wurtzite AlN with Yb on 25% of the cation sites, stress-free, one quasi-random Al36Yb12N48 cell, uniform polarization reversal through the layered hexagonal structure; DFT (LDA) (remark: not checked against measurements); switching barrier 162.1 meV per formula unit; energy of the reversed state relative to the start, with the dopants left in place 7.9 meV per formula unit; spontaneous polarization (half the charge switched along c) 114.4 μC/cm²
HfO₂:Ti (Pca2₁, Ti on 6.25% of cation sites), (001) film, -2% biaxial strain, Hf₃₀Ti₂O₆₄ SQS cell, homogeneous polarization switching via Pbcm with O crossing the cation planes; r2SCAN+rVV10 (remark: not checked against measurements); switching barrier 131.3 meV per formula unit; energy of the reversed state relative to the start, with the dopants left in place 0.1 meV per formula unit; spontaneous polarization (half the charge switched along c) 66.3 μC/cm²
ZrO₂:Ge (Pca2₁, Ge on 6.25% of cation sites), (001) film, +1% biaxial strain, Zr₃₀Ge₂O₆₄ SQS cell, homogeneous polarization switching via Pbcm with O crossing the cation planes; DFT (PBEsol) (remark: not checked against measurements); switching barrier 163.1 meV per formula unit; energy of the reversed state relative to the start, with the dopants left in place 0.3 meV per formula unit; spontaneous polarization (half the charge switched along c) 77.9 μC/cm²
wurtzite AlN doped with 8.33% Sc on the cation sites, 0 GPa, one Al₄₄Sc₄N₄₈ quasirandom supercell, spatially uniform +P to −P switching through P6_3/mmc; DFT (PBEsol) (remark: not checked against measurements); switching barrier 150.4 meV per formula unit; energy of the reversed state relative to the start, with the dopants left in place 0.0 meV per formula unit
polar orthorhombic (Pca21) HfO2 with Al on 6.25% of the cation sites and F on 3.12% of the anion sites, stress-free, one quasi-random Hf30Al2O62F2 cell, uniform polarization reversal through the tetragonal structure; r2SCAN+rVV10 (remark: not checked against measurements; the tetragonal structure is distorted); switching barrier 71.5 meV per formula unit; energy of the reversed state relative to the start, with the dopants left in place 24.2 meV per formula unit; spontaneous polarization (half the charge switched along c) 47.1 μC/cm²
polar orthorhombic (Pca21) Hf₀.₅Zr₀.₅O₂ with Sc on 3.12% of the cation sites and Ta on 3.12% of the cation sites, 0 GPa, one Hf₁₅Zr₁₅ScTaO₆₄ quasirandom supercell, spatially uniform +P to −P switching, cross-plane oxygen motion through Pbcm; DFT (r2SCAN) (remark: not checked against measurements); switching barrier 161.7 meV per formula unit; energy of the reversed state relative to the start, with the dopants left in place 0.3 meV per formula unit; spontaneous polarization (half the charge switched along c) 68.9 μC/cm²
wurtzite AlN doped with 41.7% Sc on the cation sites, biaxially strained (+1%) (0001) film, single Al₂₈Sc₂₀N₄₈ SQS, coherent polarization reversal through the layered hexagonal phase; HSE06 on r2SCAN+rVV10 geometries (remark: not checked against measurements); switching barrier 113.4 meV per formula unit
polar orthorhombic (Pca21) HfO₂ with La on 12.5% of the cation sites and Nb on 12.5% of the cation sites, 0 GPa, one Hf₂₄La₄Nb₄O₆₄ quasirandom supercell, spatially uniform +P to −P switching, cross-plane oxygen motion through Pbcm; DFT (LDA) (remark: not checked against measurements); switching barrier 121.9 meV per formula unit; energy of the reversed state relative to the start, with the dopants left in place 4.9 meV per formula unit; spontaneous polarization (half the charge switched along c) 68.4 μC/cm²